According to HISS, ordered Sn0.5Ge0.2Si0.3 (space group #160) (at 3 GPa) has a volume of 26.2 Å³ per atom.
Experiment gives unstrained In2CdS4 (phase not stated) a smallest direct gap of 2.65 eV (77 K, photovoltaic effect). According to DD-RSH-CAM, In2CdS4 (space group #121) (constrained to the CdIn2Se4 lattice) has a calculated smallest direct gap of 2.699 eV.